Computed values

[r²SCAN+rVV10 with HSE06 band edges] I-42m Zr3GeO8(001) on R-3c GaF3(01-12): ΔE_v (Zr₃GeO₈ relative to GaF₃) = 2.70 eV, ΔE_c (Zr₃GeO₈ relative to GaF₃) = 0.650 eV
[r²SCAN+rVV10] Ac (111)/Ru (0001), fit 2: work per unit area to separate the interface into two free surfaces = 3.29 J/m^2, shortest distance across the interface = 2.71 Å, Φ(Ac) − Φ(Ru) = -2.03 eV
[r²SCAN+rVV10] Sn (101)/La₁₀Si₈O₃ (101̄0), fit 2: work per unit area to separate the interface into two free surfaces = 1.69 J/m^2, shortest distance across the interface = 2.61 Å, Φ(Sn) − Φ(La₁₀Si₈O₃) = 1.69 eV
[r²SCAN+rVV10 with HSE06 band edges] R-3m GeSb2Te4(0001) on Fm-3m PbF2(111): ΔE_v (GeSb₂Te₄ relative to PbF₂) = 3.04 eV, ΔE_c (GeSb₂Te₄ relative to PbF₂) = -2.16 eV
[r²SCAN+rVV10] YPd₃ (100)/ZnAl₂Se₄ (001) (remark: this method failed a lab check: work of separation): work per unit area to separate the interface into two free surfaces = 1.42 J/m^2
[r²SCAN+rVV10] NaI (110)/Ca₂Sn (100): work per unit area to separate the interface into two free surfaces = 0.543 J/m^2, shortest distance across the interface = 3.08 Å, interfacial dipole shift = 0.444 eV
[r²SCAN+rVV10] Cd(0001) on SiO2(101) (α-cristobalite structure): interface distance d_int = 2.92 Å
[r²SCAN+rVV10] bilayer with InSe on top of GaS: E_b = 11.9 meV/Å², vertical distance between the layers = 3.47 Å, dipole-induced potential step at the interface = 0.0547 eV